Formula  Case  Method  Result
initially bare Cu(111), then modified (added Br: 4.6 per nm²)  recoil ejection of Br from the surface, kick along the outward normal to the Br atom, which has 3 Br-Cu bonds to the surface and lies 0.01 Å below the highest atom, 0.66 nm² cell at 0 K, one trajectory after a recoil of 3.613 eV  r2SCAN molecular dynamics  magnetization integrated over the atomic spheres of the Br at 17.54 fs 0.00 Bohr magnetons; magnetization integrated over the atomic spheres of the Br at 38.74 fs 0.00 Bohr magnetons; magnetization integrated over the atomic spheres of the Br at 64.41 fs 0.00 Bohr magnetons; magnetization integrated over the atomic spheres of the Br at 90.59 fs 0.00 Bohr magnetons; magnetization integrated over the atomic spheres of the Br at 126.33 fs 0.00 Bohr magnetons
hydrogen-terminated silicon (100)-(2×1) with singly capped dimer atoms and 6.8 × 10¹⁴ cm⁻² of bromine in place of hydrogen  recoil ejection of Br from the surface, 4.862 eV Br recoil perpendicular to and away from the surface, outermost site, 1 Br–Si surface bond, cell area 1.18 nm², 0 K, one run  r2SCAN molecular dynamics  magnetization integrated over the atomic spheres of the Br at 16.17 fs 0.00 Bohr magnetons; magnetization integrated over the atomic spheres of the Br at 34.9 fs 0.00 Bohr magnetons; magnetization integrated over the atomic spheres of the Br at 53.61 fs 0.00 Bohr magnetons; magnetization integrated over the atomic spheres of the Br at 81.43 fs 0.00 Bohr magnetons; magnetization integrated over the atomic spheres of the Br at 121.18 fs 0.46 Bohr magnetons